Simulation summary

Formula & Symmetry & Case & observed & Functional & Remark & Electron affinity χ [eV] \\
\hline
BN & P-6m2 & sheet, 3 layers & BN (cubic, F-43m): electron affinity = -0.3 eV & rev-vdW-DF2 & doubtful: differences from other cells or methods may come from unequal k-meshes, smearings or other settings & 1.56 \\
Mg$_{2}$SnSiN$_{4}$ & I$\bar{4}$, No. 82 & (1 0 0) surface plane, 11.8 Å film & - & HSE06 & - & 5.02 \\
MgCdTe2 & I-42d & (110) surface, 6.9 Å film & - & LDA & - & 3.79 \\
GeCrTe$_{3}$ & R$\bar{3}$, No. 148 & isolated sheet, 2 layers & - & r2SCAN & - & 4.56 \\